Y3HfO (space group Pm-3m) by r²SCAN+SOC => density of states within about 0.2 eV of the Fermi energy 1.154 states/eV per atom
Au2In2Sb (space group P-3m1) by MS2 (remark: doubtful: the k-mesh, or the interpolation on it, may be too coarse) => density of states within about 0.2 eV of the Fermi energy 0.376 states/eV per atom
BaIrPb (space group P4/nmm) by LDA => density of states within about 0.2 eV of the Fermi energy 0.674 states/eV per atom
FeIrNiGa (space group F-43m) by TM => density of states within about 0.2 eV of the Fermi energy 0.948 states/eV per atom, average vF 2.315 10⁵ m/s, spin polarization near EF -60.21 %, highest spin moment of any atom 2.951 μ_B
Ti4FeAu (space group P4/mmm) by OFR2 => density of states within about 0.2 eV of the Fermi energy 0.589 states/eV per atom
211 MAX phase Ta2AlC by r²SCAN+rVV10 => density of states within about 0.2 eV of the Fermi energy 0.306 states/eV per atom
Ni3Pd2Al (space group C2/m) by LDA => density of states within about 0.2 eV of the Fermi energy 1.109 states/eV per atom
HoGa2 (space group Fd-3m) by r2SCAN (remark: doubtful: the cells may be in different spin or electronic states, so their differences needn't come from the stated change) => density of states within about 0.2 eV of the Fermi energy 2.414 states/eV per atom, spin polarization near EF -77.84 %, highest spin moment of any atom 3.508 μ_B; vs experiment: HoGa2 (P6/mmm): ordered moment = 9.5 μB (for Ho, 4.2 K)
CaSiS3 (space group Pm-3m) by HSE06 => density of states within about 0.2 eV of the Fermi energy 0.310 states/eV per atom, Hill-averaged shear modulus GH 45.90 GPa, Hill Young's modulus EH 115.9 GPa, c11 135.5 GPa, c12 54.41 GPa, c44 49.86 GPa
Ag7Ga2 (space group P-3m1) by TPSS => density of states within about 0.2 eV of the Fermi energy 0.275 states/eV per atom
AuHSe (space group P-1) by PBEsol+D3 => density of states within about 0.2 eV of the Fermi energy 0.470 states/eV per atom
NbV4Rh5 (space group P4/mmm), +2.4% uniaxial strain along [100] by PBEsol => density of states within about 0.2 eV of the Fermi energy 1.114 states/eV per atom, strain-induced change in total energy 7.896 meV atom⁻¹, axial stress under uniaxial loading (tensile positive) 7.266 GPa
IrPd2 (space group I4/mmm), at 8 GPa by WC => density of states within about 0.2 eV of the Fermi energy 1.720 states/eV per atom, average vF 3.309 10⁵ m/s
Co2PtPd (space group P4/mmm), -0.5% uniaxial strain along [001] by HSE06 => density of states within about 0.2 eV of the Fermi energy 0.452 states/eV per atom, spin polarization near EF -53.60 %, highest spin moment of any atom 2.380 μ_B
V3Pt (space group Pm-3m) by PBEsol => density of states within about 0.2 eV of the Fermi energy 1.539 states/eV per atom, average vF 2.776 10⁵ m/s
HoFe3Cu2 (space group P6/mmm) by PBEsol => density of states within about 0.2 eV of the Fermi energy 1.823 states/eV per atom, spin polarization near EF -70.20 %, highest spin moment of any atom 3.608 μ_B
Ni5Sn (space group Cmmm), under biaxial strain of +2% in the (001) plane by PBEsol => density of states within about 0.2 eV of the Fermi energy 1.455 states/eV per atom, strain-induced change in total energy 5.466 meV atom⁻¹, ⟨σ∥⟩ (tension positive) 3.544 GPa
Fe2IrAl3 (space group P4/mmm) by PBEsol+SOC => density of states within about 0.2 eV of the Fermi energy 0.671 states/eV per atom, highest spin moment of any atom 0.625 μ_B, largest single-atom μ_orb (magnitude) 0.041 μ_B
In7Te (space group Fm-3m), +0.75% uniaxial strain along [110] by r²SCAN+SOC (remark: doubtful: the k-mesh, or the interpolation on it, may be too coarse) => density of states within about 0.2 eV of the Fermi energy 0.357 states/eV per atom
Cd4ZnO5 (space group I4) by LDA (VWN) => density of states within about 0.2 eV of the Fermi energy 0.207 states/eV per atom
SrAlBi2 (space group P4/mmm) by r2SCAN => density of states within about 0.2 eV of the Fermi energy 0.394 states/eV per atom, average vF 8.756 10⁵ m/s
UWN4 (space group P4/mmm) by WC => density of states within about 0.2 eV of the Fermi energy 0.373 states/eV per atom
AuIn (space group P4/mmm) by LDA => density of states within about 0.2 eV of the Fermi energy 0.365 states/eV per atom, average vF 11.30 10⁵ m/s
Ga3As2Sb (space group Immm) by PBEsol => density of states within about 0.2 eV of the Fermi energy 0.489 states/eV per atom
Fe2TeSeS2 (space group Pm), 12 GPa by r2SCAN => density of states within about 0.2 eV of the Fermi energy 0.075 states/eV per atom
MoCo2PtSi5 (space group Cm) by PBEsol => density of states within about 0.2 eV of the Fermi energy 0.161 states/eV per atom
α-ThSi2-type LaSi2 by r2SCAN => density of states within about 0.2 eV of the Fermi energy 0.438 states/eV per atom
Pd3In (space group Pm-3m) by GW (G₀W₀@PBEsol) => density of states within about 0.2 eV of the Fermi energy 0.889 states/eV per atom, average vF 3.475 10⁵ m/s
Hf3SiC (space group Cmcm), biaxially strained by -2.4% in the (001) plane, cell otherwise fixed by BLYP => density of states within about 0.2 eV of the Fermi energy 0.542 states/eV per atom
Ca2PtAu (space group Amm2), uniaxial strain ∥ [100]: +2.4%, transverse dimensions constant by vdW-DF2 => density of states within about 0.2 eV of the Fermi energy 0.391 states/eV per atom, average vF 6.376 10⁵ m/s, strain-induced change in total energy 3.269 meV atom⁻¹, axial stress under uniaxial loading (tensile positive) 1.731 GPa
Cr3Co (space group Pm-3n) by HSE06 => density of states within about 0.2 eV of the Fermi energy 0.427 states/eV per atom, spin polarization near EF 47.06 %, highest spin moment of any atom 1.950 μ_B
PtSi (space group P63/mmc) by r2SCAN => density of states within about 0.2 eV of the Fermi energy 0.321 states/eV per atom, average vF 9.553 10⁵ m/s, Hill-averaged shear modulus GH 61.85 GPa, Hill Young's modulus EH 168.1 GPa, c11 250.8 GPa, c12 185.1 GPa